## orthorhombic TiTaPtAl<sub>3</sub> (space group Amm2)
HSE results
softest optical mode frequency at q = 0 (negative if unstable): 77.53 1/cm

## Pb2Sn2SeSTe2 (space group Pm)
PET-MAD-S 1.6 (machine-learned potential) results
atomic volume: 31 A^3/atom

## tetragonal LiAg<sub>2</sub>SbS<sub>4</sub> (space group I-4)
r²SCAN results
atomic volume: 23 A^3/atom

## orthorhombic Sc<sub>5</sub>InN<sub>6</sub> (space group Pmmm)
GGA-PBEsol results
formation enthalpy: -1.7 eV per atom